First-principles data

| Compound | Case | Functional | Remark | Mo 3d5/2 binding energy (referenced to the Fermi level, calibrated to one measured line) [eV] | EB(Mo 3d5/2) − EB(substrate Mo 3d5/2) [eV] |
|---|---|---|---|---|---|
| adsorbate-free Mo (110) facet | surface Mo atom (bonded to 10 Mo, and to C and O of the adsorbate; 0.1 Å above the adsorbate-free surface's top heavy atom; one of 3 alike) beside the adsorbed product of the step Co(C5H5)(CO)* → Co(C5H5)* + CO* (earlier: CoCp(CO)2 dissociates at its bond to CO), surface concentration Γ = 0.89 nm⁻² | PBEsol ΔSCF on r2SCAN+rVV10 geometries | its lab check passed, but had no case like this; the product may have lower forms | 227.80 | -0.09 |